DFT results

Crystal  Symmetry  Functional  Remark  Result
monoclinic Ag₂MgSiTeSe₃  Cm  HSE06 hybrid DFT  -  crystal density 4.913 g/cm^3; mean NN distance 2.447 Å; cell parameter a 8.434 Å; b-axis lattice constant 8.256 Å; c-axis lattice parameter 7.413 Å; lattice parameter β (conventional cell) 124.1 deg
ZrPt2S2Se4  P3m1  HSE06+D3(BJ)  doubtful: it includes the strain energy of another functional's geometry  ΔHf -0.86 eV per atom